Calculations on Ni12Co2TiZr (I4/mmm) with BEEF-vdW (remark: doubtful: it includes the strain energy of another functional's geometry) yield a formation energy of -0.15 eV/atom.

With DFT-r2SCAN, we obtain for NiCa4O6 (R-3c) a formation energy of -2.64 eV/atom.

With DFT-PBEsol, we obtain for AlTaB (Cmcm) a formation energy of -0.54 eV/atom.

With MACE-MPA-0 (machine-learned potential), we obtain for Ni4TeSSe6 (Cm) (remark: doubtful: it includes the strain energy of another functional's geometry) a formation energy of -0.25 eV/atom.

With DFT-HSE06, we obtain for Cu2Ni3Co (P3m1) (remark: doubtful: it includes the strain energy of another functional's geometry) a formation energy of -0.01 eV/atom.

Calculations on RhLaNP (P4/nmm) with mBEEF (remark: doubtful: it includes the strain energy of another functional's geometry) yield a formation energy of -1.37 eV/atom.

With DFT-HSE06, we obtain for Ga5Al7 (C2/m) (remark: doubtful: it includes the strain energy of another functional's geometry) a formation energy of 0.06 eV/atom.

With DFT-HSE06, we obtain for AuCsTe (Pmma) a formation energy of -0.81 eV/atom.